DFT results

| crystal | case | functional | remark | lower limit of log10 of the uptake rate on Co(0001) over that on SiO2 (150 °C) | upper limit of log10 of the uptake rate on Co(0001) over that on SiO2 (150 °C) |
|---|---|---|---|---|---|
| bare Co(0001) versus amorphous SiO2 with 4.1 OH per nm² | initial uptake of bis(acetylacetonato)dicarbonylruthenium with no inhibitor, precursor at 10 Pa | transition-state theory on optB88-vdW//r²SCAN+rVV10 (no better than guessing on published processes) | r2SCAN+rVV10 missed its lab check on sticking probabilities; first steps on ideal surfaces, not a film's selectivity; one patch of a glass that a learned potential made; the limits are for a further step that takes 1 s or no time; the slab has a lower form; this approach missed its lab check on selectivity; uptake on Co(0001) may be too high; uptake on SiO2 is rough | 0.0 | 7.6 |